Simulation summary

formula & case & method & interatomic distance for the N–N bond that undergoes cleavage [Å] & Mayer bond order of the breaking N–N bond & Rh–N bond length (shorter bond formed by the reaction) [Å] & rhodium–nitrogen Mayer bond order for the shorter bond formed during the reaction & Rh–N distance for the longer bond formed in the reaction [Å] & Rh-N Mayer index, longer of the reaction's new bonds \\
\hline
reactant complex of the gas-phase oxidative addition Rh(acac)(CO) + N2H4 → Rh(acac)(NH2)2(CO) & singlet; acac: acetylacetonate & ωB97X-D3(BJ) & 1.46 & 1.05 & 2.07 & 0.57 & 2.99 & 0.04 \\